DFT results

| formula | symmetry | case | theory | remark | result |
|---|---|---|---|---|---|
| Ti2Ta2NbNi5 | P4/mmm | - | SevenNet-0 (machine-learned potential) | - | elastic constant C11 147.7 GPa; elastic constant C12 198.7 GPa; elastic constant C13 184.1 GPa; elastic constant C33 213.4 GPa; elastic constant C44 52.70 GPa |
| AgLiCuS2 | I-4m2 | at 8 GPa | DFT (PBEsol) | - | volume 14.2 Å³/atom |
| YSb5O12 | R-3m | - | DFT (PBEsol) | - | density 6.039 g/cm³; mean distance to the nearest neighbour 2.020 Å; lattice constant a 7.287 Å; lattice constant c 15.96 Å; mean distance from the Y site to its 12 nearest neighbours 2.606 Å |
| Zr10Al6O | P-31m | -3.6% biaxial strain in the (11-20) plane, other dimensions held | PET-MAD-S 1.6 (machine-learned potential) | - | energy relative to the unstrained cell 36.17 meV/atom; mean in-plane stress, positive in tension -8.752 GPa |
| HfSi3O8 | P2 | biaxially strained by +0.75% in the (001) plane | DFT-LDA | - | electron effective mass 0.87 m_e |
| ordered Sn0.125Ge0.125Si0.75 | P1 | P1 chemical order, 67% hetero-pairs | DFT (PBEsol) | doubtful: it includes the strain energy of another functional's geometry | formation energy 0.08 eV/atom |
| Ga3TeS2 | - | atomically thin sheet, uniaxial strain εyy = +0.75%, y in-plane and ⊥ shortest lattice vector | HSE06@PBE | - | calculated smallest direct gap 2.325 eV |
| YScO3 | P2/m | +0.5% biaxial strain in the (001) plane | DFT (PBE) | - | electron effective mass 1.37 m_e |